Calculated properties

## atomic Cl adsorbed on Ni/Si-terminated NiSi(111) precovered with 1.3 iPr-amd per nm², 1.54 nm² cell, iPr-amd: N,N'-diisopropylacetamidinate
rev-vdW-DF2 results
nearest surface Si distance from adsorbate Cl: 2.13 angstrom

## WCl5 on Si-terminated tetragonal WSi2(112) in the presence of preadsorbed iodine (5.6 × 10¹⁴ atoms/cm²), slab cell with a surface area of 1.24 nm²
rev-vdW-DF2 results
remark: the surface itself rearranges; the layer rearranges into a higher form than its reference, and a lower one may exist; the layer has a lower arrangement that the search missed; may include a further rebuilding of the surface
nearest surface Si distance from adsorbate Cl: 2.23 angstrom
longest W–Cl bond in the adsorbed species: 2.56 angstrom

## atomic chlorine on the cobalt/silicon-terminated (100) face of CoSi precovered with silicon at 13.7 atoms/nm², slab cell with a surface area of 1.17 nm²
rev-vdW-DF2 results
nearest surface Si distance from adsorbate Cl: 2.10 angstrom